| compound | symmetry | functional | remark | energy of formation [eV/atom] |
|---|---|---|---|---|
| tin indium bismuth selenide (SnInBiSe) | P3m1 | DFT (LDA) | doubtful: it includes the strain energy of another functional's geometry | -0.17 |
| BeZn4Se3Te2 | Imm2 | r2SCAN+D4 | doubtful: it includes the strain energy of another functional's geometry | -0.69 |
| thallium indium iodide (Tl3In2I5) | C2/m | MS0 | doubtful: it includes the strain energy of another functional's geometry | -0.62 |
| CsInF2Cl2 | P4/mmm | PET-MAD-S 1.6 (machine-learned potential) | - | -2.37 |
| molybdenum palladium selenide (MoPdSe4) | P21/c | hybrid DFT (HSE06) | - | -0.28 |
| Cs3KRb2Au3F3 | Cm | PET-MAD-S 1.6 (machine-learned potential) | - | -1.54 |
| Cs2SnCl3I | I4mm | PET-MAD-S 1.6 (machine-learned potential) | - | -1.74 |
| lanthanum gold sulfide (La5AuS8) | I-4 | SCAN | doubtful: it includes the strain energy of another functional's geometry | -2.18 |
| SbGa3N3As | P3m1 | WC | doubtful: it includes the strain energy of another functional's geometry | 0.10 |
| ordered AuTe0.5Se0.25S0.25 | Cm | hybrid DFT (HSE06) | doubtful: it relaxed to a cell whose proportions differ from the given one's by over 8% | 0.07 |
| Mg2CdSnTe4 | P2/m | hybrid DFT (HSE06) | - | -0.62 |
| LaHTeSe | Pm | DFT-PBEsol | - | -1.04 |